1. Rb2MnI6(111) surface (Fm-3m), film 12.8 angstroms in thickness: PBEsol (remark: doubtful) work function 5.32 eV
2. MoNiAl10 (R-3), Pd_Ni defect, site fraction 1/4: SOGGA density of states within about 0.4 eV of the Fermi level 0.500 states/eV per atom
3. TaNbIrAl3 (P63mc): PET-OMat-S (machine-learned potential) formation energy -0.58 eV per atom
4. SnGe3 (Pmm2): r2SCAN density of states within about 0.2 eV of the Fermi level 0.032 states/eV per atom
5. Bi3SbSe2Te4 (Cm): B1WC calculated band gap 1.03 eV
6. potassium niobate (Amm2), Ge_Nb defect, site fraction 1/8: AM05 (remark: doubtful: the moment doesn't fit the electron count, so bands are partly filled on this k-mesh) calculated widest gap near the Fermi level 1.896 eV, calculated gap between filled and empty levels 0.000 eV
7. Cu2HgSiS2Se2 (C2), neutral Vac_S defect, 32 atoms per supercell, pure elements as reference: HSE06 (remark: doubtful: it includes the strain energy of another functional's geometry) formation energy 2.23 eV
8. LuScPd2 (Immm): PBEsol bulk modulus 118 GPa
9. WRh3 (P63/mmc): revTPSS density of states within about 0.4 eV of the Fermi level 0.706 states/eV per atom
10. YSO (Cmce), neutral O_i defect, 36-atom host supercell: HSE06 largest shift of a host atom 0.467 Å
11. Fe2Co3Pd (P3m1), Ni substituting for Co (site 3 of 3), 16.7% Ni: PBEsol density of states within about 0.4 eV of the Fermi level 1.204 states/eV per atom, spin polarisation near the Fermi level -40.48 %, net spin moment of the cell 19.29 μB, largest spin moment on one atom 2.595 μB
12. Ag2WSe4, nanosheet: r2SCAN lattice constant a 6.029 Å, height between the outermost atoms 2.971 Å